{"formula": "Si3Ge (P-4m2) with P on 6.25% of the Ge sites (7.5×10²⁰ cm⁻³)", "case": "ordered alloy, periodic array of neutral dopants, at the undoped r2SCAN lattice", "xc": "r2SCAN", "remark": "the same calculation in HSE06 missed its lab check", "SOC-induced change in the optical effective mass (undoped host, rigid-band approximation, same electron concentration) [%]": 0.0}
{"formula": "unsupported 6-cation-layer Hf0.5Zr0.5O2 (110) slab cleaved from the tetragonal P42/nmc phase", "case": "indexed on a 3.6 × 3.6 × 5.2 Å cell, Hf and Zr in alternate planes, at +3% biaxial strain, bare, held to its symmetry", "xc": "r2SCAN+rVV10", "remark": "the same calculation in HSE06 missed its lab check; keeps its phase only while its symmetry is held; the k-mesh can miss a band edge", "E_vac − E_VBM(bulk) averaged over both surfaces [eV]": 7.88}
{"formula": "zincblende aluminum monophosphide", "sg": "F-43m", "case": "Zr_Al defect, charge +1, no free-carrier scattering, 1e20 defects/cm³", "xc": "PBEsol (partly with r2SCAN force constants) + T-matrix and Boltzmann transport", "remark": "the same calculation in r2SCAN missed its lab check on dopants that give free carriers; the defect's scattering is probably a little low; from a small supercell, whose images affect the defect strongly", "κL at 200 K [W m⁻¹ K⁻¹]": 50.3, "κL at 400 K [W m⁻¹ K⁻¹]": 28.3, "κL at 600 K [W m⁻¹ K⁻¹]": 19.9}
{"formula": "amorphous HfO2 surface with an OH density of 6.7 nm⁻²", "case": "reaction O-H* + ZrCl4 → O-ZrCl3* + HCl (first ligand exchange), 1.19 nm² cell", "xc": "HSE06-D3(BJ)//r2SCAN+rVV10", "remark": "not checked against measurements; one patch of a glass that a learned potential made", "binding energy before reaction (negative if bound) [eV]": -2.95, "reaction energy ΔE, separated reactants → separated products [eV]": -1.66, "best-site reaction energy including product desorption, from separated reactants to separated products (best of the sites found) [eV]": -1.69, "E_rxn with the gaseous product still adsorbed, relative to the separated reactants [eV]": -1.69, "desorption energy of the gas-phase product [eV]": 0.03}